Simulation summary

[r²SCAN with spin–orbit coupling] Ba8Bi4O17 (P1) (remark: The undoped crystal's own electrons and holes change the coefficient by 10 μV/K or more up to 10¹⁸ per cm³ at 900 K, and the second set's often at heavier doping and lower temperature too. Those values hang on the gap, and on giving electrons and holes the same relaxation time. r2SCAN usually makes a gap too narrow. HSE06 gives these bands a gap of 1.60 eV): intrinsic Seebeck coefficient at 600 K = -155 μV/K, intrinsic Seebeck coefficient at 900 K = -123 μV/K
[HSE06 with spin–orbit coupling] monoclinic Ba3 N7 P3 (P2/c), p-type conduction: thermopower S with 1e+18 carriers/cm³ at 600 K = 715 μV/K, thermopower S with 1e+19 carriers/cm³ at 600 K = 517 μV/K, thermopower S with 1e+20 carriers/cm³ at 600 K = 319 μV/K, thermopower S with 1e+21 carriers/cm³ at 600 K = 124 μV/K
[r²SCAN with spin–orbit coupling] monoclinic O5 Sr2 W1 (C2/c), p-type conduction: thermopower S with 1e+18 carriers/cm³ at 900 K = 757 μV/K, thermopower S with 1e+19 carriers/cm³ at 900 K = 559 μV/K, thermopower S with 1e+20 carriers/cm³ at 900 K = 362 μV/K, thermopower S with 1e+21 carriers/cm³ at 900 K = 175 μV/K
[r²SCAN+U] monoclinic Al1 Cr1 La2 O6 (C2/m): F_vib including zero-point energy at 50 K = 66 meV per atom, F_vib including zero-point energy at 100 K = 64 meV per atom, F_vib including zero-point energy at 200 K = 56 meV per atom, F_vib including zero-point energy at 298 K = 40 meV per atom, F_vib including zero-point energy at 600 K = -46 meV per atom, F_vib including zero-point energy at 1000 K = -215 meV per atom
[HSE06 with spin–orbit coupling] C10H18O4Pb (P-1), holes: maximum power factor per unit relaxation time (PF/τ) at 300 K = 6.8 ×10¹⁰ W/(m K² s), maximum power factor per unit relaxation time (PF/τ) at 600 K = 9.4 ×10¹⁰ W/(m K² s), maximum power factor per unit relaxation time (PF/τ) at 900 K = 9.7 ×10¹⁰ W/(m K² s)
[r2SCAN] tetragonal As2 Br1 La3 O7 (P42/mnm) (remark: has imaginary modes; without LO-TO splitting): top zone-centre optical mode = 791 cm^-1
[r²SCAN+rVV10 and r²SCAN] tetragonal Ca4 Ge1 Se5 (I4): band center of the strongest IR absorption = 188 cm^-1, band strength A of the most intense IR absorption = 994 km/mol, combined IR intensity of all vibrational modes = 3379 km/mol, highest infrared-active longitudinal optical mode frequency = 259 cm^-1
[r²SCAN with spin–orbit coupling] 2H-GeSi, conduction electrons (remark: The undoped crystal's own electrons and holes change the coefficient by 10 μV/K or more up to 10¹⁸ per cm³ at 600 K and up to 10¹⁹ at 900 K, and the second set's often at heavier doping and lower temperature too. Those values hang on the gap, and on giving electrons and holes the same relaxation time. r2SCAN usually makes a gap too narrow. HSE06 gives these bands a gap of 0.91 eV): maximum power factor per unit relaxation time (PF/τ) at 300 K = 58 ×10¹⁰ W/(m K² s), maximum power factor per unit relaxation time (PF/τ) at 600 K = 130 ×10¹⁰ W/(m K² s), maximum power factor per unit relaxation time (PF/τ) at 900 K = 200 ×10¹⁰ W/(m K² s)
[r²SCAN with spin–orbit coupling] ZnSiSb2 (I-42d) (remark: The undoped crystal's own electrons and holes change the coefficient by 10 μV/K or more up to 10¹⁹ per cm³ at 900 K, and the second set's often at heavier doping and lower temperature too. Those values hang on the gap, and on giving electrons and holes the same relaxation time. r2SCAN usually makes a gap too narrow. HSE06 gives these bands a gap of 1.02 eV): n_i at 600 K = 4.7e+16 per cm³, n_i at 900 K = 9.9e+17 per cm³
[r2SCAN] triclinic La4 O12 Zr3 (P-1), at 300 K: median mean free path (MFP) of heat-conducting phonons = 44 nm, median v_g (heat carriers) = 3.0 km/s, median phonon lifetime (heat-carrying modes) = 12 ps
[r²SCAN with spin–orbit coupling] HfZr2N4 (Cmcm) (remark: The undoped crystal's own electrons and holes change the coefficient by 10 μV/K or more up to 10¹⁸ per cm³ at 300 K, up to 10¹⁹ at 600 K and up to 10²⁰ at 900 K, and the second set's often at heavier doping and lower temperature too. Those values, of which some even have their sign reversed, hang on the gap, and on giving electrons and holes the same relaxation time. r2SCAN usually makes a gap too narrow. HSE06 gives these bands a gap of 0.71 eV): electrical conductivity per relaxation time σ/τ of the undoped material at 300 K = 0.013 ×10¹⁸ per Ω m s, electrical conductivity per relaxation time σ/τ of the undoped material at 600 K = 0.45 ×10¹⁸ per Ω m s, electrical conductivity per relaxation time σ/τ of the undoped material at 900 K = 1.8 ×10¹⁸ per Ω m s
[r²SCAN+rVV10] tetragonal Hg1 Se2 Zn1 (I-42d): avg. on-site spring constant k of Hg = 70 N/m, avg. on-site spring constant k of Zn = 98 N/m, avg. on-site spring constant k of Se = 127 N/m